Calculated properties

Formula	Space group	System	Functional	Computed band gap [eV]
ordered AlAs₀.₅P₀.₅(010) surface	Pmc2₁, No. 26	film thickness 20.4 Å	HSE06@PBE	2.1
Bi₂Sb₂STe₅	Pm, No. 6	-	PBE0@PBE	1.1